First-principles data

bare β-Si3N4(10-10), recoil ejection of N from the surface, kick along the outward normal to the N atom, which has 2 N-Si bonds to the surface and is outermost, 1.32 nm² cell at 0 K
functional: RPBE on r²SCAN geometries
remark: not checked against measurements
energy required to fully detach neutral N without re-optimisation of any atomic positions: 7.47 eV

the reaction CH3CH(CH3)NH* → CH3CH(CH3)N* + H* on Al-terminated θ-CuAl2(001)
functional: rev-vdW-DF2
remark: not checked against measurements
reaction energy with each species adsorbed separately: -0.17 eV

clean molybdenum (110) surface, ordered monolayer of the phosphonic acid C12H27O3P (R-PO(OH)2 → RPO3H* + ½ H2, R = dodecyl), 4.09 molecules/nm², 2 per cell
functional: optB88-vdW on rev-vdW-DF2 geometries
remark: this kind of calculation missed its lab check; such changes were mostly too negative; noisy by about 0.05 eV
work function change upon coating: -2.51 eV

supported Ru_2 cluster on a single layer of MoS2, lowest in energy among the flat-lying isomers
functional: r²SCAN+rVV10
shortest Ru-Ru internuclear distance in the cluster: 2.74 Å
distance to the nearest surface S atom: 2.14 Å
Q_Bader of the cluster: 0.62 e
net Hirshfeld spin moment of the cluster: 1.6 μ_B
E_adh (vs. isolated cluster at its as-adsorbed geometry, positive if bound): 4.66 eV

polar orthorhombic (Pca21) HfO2 with Y on 6.25% of the cation sites and Ta on 6.25% of the cation sites, (001) film at +2% biaxial strain, one quasi-random Hf28Y2Ta2O64 cell, single domain, axis 1 the long one and 3 along the polarization as counted from fluorite
functional: r²SCAN+rVV10
remark: not checked against measurements
piezoelectric charge constant d33,f of a clamped film, perpendicular to the film plane: -5.97 pm/V

gas-phase reaction RuBr3 + NH3 → RuBr2(NH2) + HBr
functional: PBE0-D3(BJ)
modulus of the imaginary harmonic frequency of the transition structure: 152 1/cm
r‡(N···H), breaking: 2.072 Å
r‡(Ru···Br), breaking: 2.921 Å
dTS(Br-H), forming bond: 1.446 Å
dTS(Ru-N), forming bond: 1.921 Å

substitutional Mg on the Ru site in amorphous Ru37Ta37N26, arithmetic mean over sites
functional: RPBE on r²SCAN geometries
remark: not checked against measurements; a learned potential made the glass; only 2 sites gave a value
substitutional energy with respect to bulk magnesium and bulk ruthenium: 0.47 eV

calcium-doped HfO2 in the polar Pca2_1 phase, Ca on 3.12% of cation sites with compensating V_O on 1.56% of O sites, coherently strained (001) film, +3% biaxial, disorder represented by one Hf31CaO63 quasirandom cell, single ferroelectric domain, 1-axis long, 3-axis parallel to the fluorite-referenced polarization
functional: LDA
remark: not checked against measurements
elastic constant C44: 83 GPa
elastic constant C55: 64 GPa
elastic constant C66: 100 GPa